Crystal; Space group; System; Functional; Remark; Result
gas-phase protolysis Cu(P(CH3)3)Cp + HCl → Cu(P(CH3)3)Cl + CpH; -; -; ωB97X-D3(BJ); -; "activation entropy at 298 K and 1 bar (from separated reactants, singlet path) -151.1 J/(mol K); zero-point contribution to the activation enthalpy (from separated reactants, singlet path) 1.0 kJ/mol"
α-cristobalite SiO2(101) with 4.9 single silanols per nm²; -; "band of the Hf-Cl stretch of Cl bonded to Hf (the lower in wavenumber of 2 such; one mode per cell) at the reacting site after the step Si-O-H* + HfCl4 → Si-O-HfCl3* + HCl (earlier: SiCl4 binds at O-H and loses Cl as HCl, then H2O replaces the grafted group's Cl with OH, releasing HCl (three times)), 1.6 nm² cell"; r2SCAN+rVV10; "such values missed their lab check in r2SCAN+rVV10; the product may have lower forms; less sure, as it couples to atoms that were held"; "harmonic wavenumber 321 cm-1; harmonic wavenumber with D in place of H 318 cm-1"
P63mc ZnO containing 2.6×10²¹ cm⁻³ of Mn_Zn substitutional defects (6.25% of Zn sites); -; periodic array of neutral dopants, at the undoped r2SCAN lattice, no spin-orbit coupling; TASK on r2SCAN geometries; "not checked against measurements; the valence band edge is ill-defined"; "shift on doping of the lowest level into which the valence band edge splits (majority spin) -0.186 eV; spectral weight of the lowest level into which the valence band edge splits (majority spin) 11 %; shift on doping of the second-lowest level into which the valence band edge splits (majority spin) -0.112 eV; spectral weight of the second-lowest level into which the valence band edge splits (majority spin) 54 %; shift on doping of the third-lowest level into which the valence band edge splits (majority spin) 0.940 eV; spectral weight of the third-lowest level into which the valence band edge splits (majority spin) 27 %"
O-vacancy defect with NH added, near the a-HfO2/a-In2O3 heterointerface; -; 5.4 Å into the amorphous HfO2 from interface 1; r2SCAN meta-GGA; "one site in one model; shallow levels aren't counted; the passivant doesn't stay bonded at the defect; includes a wider rearrangement of the stack; a more oxidized form may be more stable; its depth differs with its charge"; stable charge with the Fermi level at the VBM of amorphous In2O3 6 e
zircon-type ZrSiO4; -; H-vacancy pair (H_i–V_O), charge -2, spin 1/2, about C1 symmetry, nucleus: Zr with 1 H at 2.02 Å and 7 O at 2.11 to 2.33 Å, 3.15 Å from the atom with the most spin; DD-PBE0 on HSE06 geometries; -; net spin on the atom (in its Voronoi cell) 0.194 electrons
unmodified copper (110); -; ordered monolayer of the carboxylic acid C5H10O2 (R-COOH → RCOO* + ½ H2, R = butyl), 4.46 molecules per nm², 2 per cell; optB88-vdW on rev-vdW-DF2 geometries; "not checked against measurements; noisy by about 0.05 eV"; work function of the uncoated surface 4.74 eV
hexagonal Ti2AlC; P6_3/mmc, No. 194; He diffusing interstitially, in the slowest direction, along [001]; PBEsol + harmonic transition-state theory on rescaled r2SCAN geometries and vibrations; not checked against measurements; "log10 of the diffusivity in m²/s (100 °C) -57.3; log10 of the diffusivity in m²/s (400 °C) -34.4; log10 of the diffusivity in m²/s (800 °C) -23.8; activation energy of diffusion (Arrhenius slope at 400 °C) 3.81 eV; log10 of the diffusion prefactor D0 in m²/s (400 °C) -5.9"
clean Si0.5Ge0.5(100) p(2×2) with asymmetric dimers; -; "etch step (*Ge)(*Si)(*SiI)GeI → (*Ge)(*Si)GeI2 + *Si (I moving from its neighbour; once the site has reacted with 1 I2), 1.22 nm² cell"; RPBE//r2SCAN+rVV10; "not checked against measurements; one random arrangement of the alloy; other bonds change too; the product isn't quite the equation's"; reaction energy 0.33 eV